[BEEF-vdW] CoNi3Cu4 (space group Cmm2, no. 35), neutral cobalt-site vacancy (V(Co)), 32 atoms per supercell, pure elements as reference (remark: doubtful: it includes the strain energy of another functional's geometry): defect formation energy = 0.6 eV
[PET-OMat-S (machine-learned potential)] ScZrCoGe2 (space group C2/m), neutral Zr interstitial, 30-atom cell, from the pure elements: defect formation energy = 3.7 eV